Computed values

ScSr2SbO6 (C2/m) by r²SCAN → mean electron mass 0.60 m_e
GaTaOCl4 (C2) by vdW-DF2 → mean electron mass 1.20 m_e